C3H20N4S10 in No. 42, P = 0.5 GPa by rVV10 (remark: without LO-TO splitting) -> top optical phonon 3075 cm-1
Co5Mo in No. 65 by SevenNet-l3i5 (machine-learned potential) (remark: without LO-TO splitting) -> top optical phonon 280 cm-1
MgPbTe6Zn4 in No. 156 by PET-OMat-S+D3(BJ) (machine-learned potential) (remark: without LO-TO splitting) -> top optical phonon 279 cm-1
CoNi2W in No. 139 by PET-OMat-S (machine-learned potential) (remark: without LO-TO splitting) -> top optical phonon 265 cm-1
AgHSeZn in No. 166 by PET-OMAD-S (machine-learned potential) (remark: without LO-TO splitting) -> top optical phonon 1482 cm-1
BeHgTe5Zn3 in No. 44 by PET-OMAD-S (machine-learned potential) (remark: without LO-TO splitting) -> top optical phonon 452 cm-1
AlB2-type Si2U by DFT-PBEsol (remark: without LO-TO splitting) -> top optical phonon 473 cm-1
NbSe12Y6 in No. 148 by MACE-MPA-0 (machine-learned potential) (remark: without LO-TO splitting) -> top optical phonon 196 cm-1
MgNaSb in No. 129 by DFT-PBEsol (remark: without LO-TO splitting) -> top optical phonon 280 cm-1
Co3Rh5 in No. 123 by MACE-MPA-0 (machine-learned potential) (remark: without LO-TO splitting) -> top optical phonon 227 cm-1
CaGaPt2Y in No. 44 by MACE-MPA-0 (machine-learned potential) (remark: without LO-TO splitting) -> top optical phonon 201 cm-1
FePd14Pt in No. 38 by EAM (force field) (remark: without LO-TO splitting) -> top optical phonon 223 cm-1
Nb7Ta in No. 139 by hybrid DFT (HSE06) (remark: without LO-TO splitting) -> top optical phonon 213 cm-1
Cu6HfMg3Ti2 in No. 65 by MACE-MPA-0 (machine-learned potential) (remark: without LO-TO splitting) -> top optical phonon 242 cm-1
UCo2Ge2 in I4/mmm by DFT-PBEsol (remark: without LO-TO splitting) -> top optical phonon 305 cm-1
CuNiAl in P3m1 by DFT (r2SCAN) (remark: without LO-TO splitting) -> top optical phonon 374 cm-1
Sn5ZnSe3Te3 in P3m1 by PET-MAD-S 1.6 (machine-learned potential) (remark: without LO-TO splitting) -> top optical phonon 179 cm-1
C4H5BrN2O in No. 2, P = 1 GPa by PET-OMat-S+D3(BJ) (machine-learned potential) (remark: without LO-TO splitting) -> top optical phonon 3537 cm-1
BiScZr in No. 129 by DFT (r2SCAN) (remark: without LO-TO splitting) -> top optical phonon 234 cm-1
Si in C2/m by DFT (r2SCAN) (remark: without LO-TO splitting) -> top optical phonon 542 cm-1; vs observed: Si (diamond, Fd-3m): highest zone-centre phonon 519.5 cm⁻¹ (Raman)
C6N6O3 in P21/c, at 2 GPa by HSE06+D3(BJ) (remark: without LO-TO splitting) -> top optical phonon 2401 cm-1
As4La2MnRu3 in No. 115 by SevenNet-0 (machine-learned potential) (remark: without LO-TO splitting) -> top optical phonon 198 cm-1
AlGaIn2Sb4 in No. 38, +1% biaxial strain in (001), no Poisson relaxation by MACE-MPA-0 (machine-learned potential) (remark: without LO-TO splitting) -> top optical phonon 272 cm-1
Al2Co8MoTa in No. 156 by DFT (r2SCAN) (remark: doubtful; without LO-TO splitting) -> top optical phonon 383 cm-1
CuFOSr in No. 129 by DFT-PBEsol (remark: without LO-TO splitting) -> top optical phonon 398 cm-1
Zr3PdNi3As4 in Pm by PET-OMat-S (machine-learned potential) (remark: without LO-TO splitting) -> top optical phonon 277 cm-1
Cs3AsS4 in I-43m by PET-MAD-S 1.6 (machine-learned potential) (remark: without LO-TO splitting) -> top optical phonon 371 cm-1
AuIF6 in Fm-3m by PET-MAD-S 1.6 (machine-learned potential) (remark: without LO-TO splitting) -> top optical phonon 444 cm-1
Ag3Cu4Ni in No. 25 by EAM (force field) (remark: without LO-TO splitting) -> top optical phonon 219 cm-1
AuLa3N3 in No. 123 by DFT-PBEsol (remark: without LO-TO splitting) -> top optical phonon 599 cm-1
CaO6SeTi in No. 149 by SevenNet-l3i5 (machine-learned potential) (remark: without LO-TO splitting) -> top optical phonon 685 cm-1
C2H6Br5SeTa in No. 36, P = 1 GPa by rVV10 (remark: without LO-TO splitting) -> top optical phonon 3098 cm-1